Task: estimate the rev-vdW-DF2 result for a 2D form of Sb6S4Te5 [C2/m, monoclinic] (1 layer).
Answer: ionization potential 5.5 eV

Task: estimate the DFT (r2SCAN) result for the P_Mo defect in MoO3-II (25% P).
Answer: net spin moment of the cell 1 μB and largest spin moment on one atom 0.571 μB